Task: estimate the DFT (r2SCAN) result for a Zn atom (bonded to 4 O; 3.98 Å from the defect) at interstitial H (charge -1; as H on metal; nearest metals Ga at 1.7 Å, Zn at 1.7 Å, Zn at 2.8 Å, Ga at 3.1 Å and Zn at 3.2 Å) in a-InGaZnO4 (remark: not checked against measurements; a learned potential made the glass; usually not the lowest form at this charge; without the cell's charged background, about 0.2 eV higher per unit of positive charge; with the core hole its sign may differ).
Answer: initial-state ΔBE(Zn 1s) vs. the Zn mean in the defect-free film -0.40 eV and Zn 1s binding energy shift without final-state effects, relative to the same atom in the absence of the defect 0.12 eV